CsNa₂O₄Sb (I4̄2m, no. 121), Sb-121 Mossbauer data
functional: r2SCAN
isomer shift against InSb (Sb): 6.13 mm/s
quadrupole coupling (Sb): 0.86 mm/s
field gradient Vzz (Sb): -1.96 ×10²¹ V/m²
field gradient's asymmetry (Sb): 0.00

lanthanum gold silicide La₂AuSi₂ (C2/m, no. 12)
functional: r2SCAN
energy of formation: -0.86 eV per atom